Simulation summary

1. isolated neutral Be–Ga atom pair, lowest electronic state found, head-on collision, vs. center-of-mass energy: scalar-relativistic MP2 (remark: not checked against measurements) distance of closest approach at 1 eV 1.795 Å, distance of closest approach at 3 eV 1.549 Å, distance of closest approach at 10 eV 1.256 Å, distance of closest approach at 30 eV 0.964 Å, distance of closest approach at 100 eV 0.692 Å, distance of closest approach at 300 eV 0.4924 Å
2. an isolated pair of neutral Be and Sb atoms, lowest electronic state found, head-on collision, by centre-of-mass energy: scalar-relativistic PBE0 (remark: not checked against measurements) distance of closest approach at 1000 eV 0.3717 Å, distance of closest approach at 3000 eV 0.2317 Å